Simulation summary

We ran B3LYP-D4/C-PCM on Si–N bond cleavage by F⁻ in the silicon nitride cluster model Si(OH)F2-NHSiH3 in aqueous solution (3 further explicit waters, etchant at 1 mol/L, associative path) (remark: this method missed its lab check; ωB97M-V's Si-N barriers are far below those from measured etch rates) and found that its Gibbs energy rise at 25 °C (between the two points that set ωB97M-V's barrier) is 46.6 kJ/mol.
We ran B3LYP-D4/C-PCM on Ga–Sb bond cleavage in GaCl2(H2O)-SbH2 (a cluster model of GaSb) by H3PO4 in aqueous solution (3 further explicit waters, etchant at 1 mol/L, direct path with no adduct) (remark: this method missed its lab check; a lower path may exist; the metal has fewer neighbors than in many solids, so may react far more easily than its film; the metal may hold too few waters; ωB97M-V's barriers on metals are below measured ones) and found that its Gibbs energy rise at 25 °C (between the two points that set ωB97M-V's barrier) is 121.5 kJ/mol.
When the aqueous reaction of the OH⁻ ion with B(OH)2-OSi(OH)3 (a model cluster for borosilicate glass) that breaks the B–O bond (3 further explicit waters, etchant at 1 mol/L, associative path) is calculated with B3LYP-D4/C-PCM (remark: this method missed its lab check), the Gibbs energy rise at 25 °C (between the two points that set ωB97M-V's barrier) is 44.0 kJ/mol.
When aqueous silicon–hydrogen bond oxidation in the Si(GeH3)2(SiH3)–H cluster model of SiGe with H2O2 as the oxidant (3 further explicit waters, etchant at 1 mol/L, multistep oxidation) is calculated with B3LYP-D4/C-PCM (remark: this method missed its lab check), the Gibbs energy rise at 25 °C (between the two points that set ωB97M-V's barrier) is 136.5 kJ/mol.
When the reaction Si(OSiH3)F2-OSiH3 + HF + H3PO4 (aq, Si-O cleavage, SiO2 cluster model) (3 further explicit waters, etchant at 1 mol/L, its parts already together, associative path) is calculated with B3LYP-D4/C-PCM (remark: this method missed its lab check), the Gibbs energy rise at 25 °C (between the two points that set ωB97M-V's barrier) is 56.7 kJ/mol.
We ran B3LYP-D4/C-PCM on the Si(GeH3)(OH)2-GeH3 + OH⁻ + N(CH3)4⁺ reaction (aqueous, Si-Ge cleavage, SiGe cluster model) (3 further explicit waters, etchant at 1 mol/L, its parts already together, associative path) (remark: this method missed its lab check; ωB97M-V's barriers for Ge and SiGe are far above those from measured etch rates) and found that its Gibbs energy rise at 25 °C (between the two points that set ωB97M-V's barrier) is 68.1 kJ/mol.
When the wet-chemical step in which aqueous HF2⁻ breaks the Si-Cl bond on post-halogen-etch silicon (modeled as the cluster SiH(SiH3)2-Cl) (3 further explicit waters, etchant at 1 mol/L, associative path) is calculated with B3LYP-D4/C-PCM (remark: this method missed its lab check; rough, as its top isn't a saddle), the Gibbs energy rise at 25 °C (between the two points that set ωB97M-V's barrier) is 32.4 kJ/mol.
When the aqueous cleavage of the In-O bond of In(OH)2(H2O)-OZn(OH)(H2O)2 (a cluster model of an oxide of In, Ga, Zn or Sn, such as IGZO or ITO) by F⁻ (3 further explicit waters, etchant at 1 mol/L, a path on which the metal first binds the new group) is calculated with B3LYP-D4/C-PCM (remark: this method missed its lab check; the metal has fewer neighbors than in many solids, so may react far more easily than its film; the metal may hold too few waters; ωB97M-V's barriers on metals are below measured ones; forms with a further bridge, which can be much lower, were left out), the Gibbs energy rise at 25 °C (between the two points that set ωB97M-V's barrier) is 29.9 kJ/mol.